DFT results

| compound | space group | method | remark | mean electron mass [electron masses] |
|---|---|---|---|---|
| TiPtS2Se2 | P2/m | optB88-vdW | doubtful: the gap is so narrow that the bands may be inverted | 1.25 |
| Cd2SSe | Cm | GGA-PBEsol | - | 0.08 |
| Al3GaIn2As6 | Cm | PBE+D3 | - | 0.04 |
| BiLi6AgO6 | R-3m | revPBE+D3(BJ) | - | 0.33 |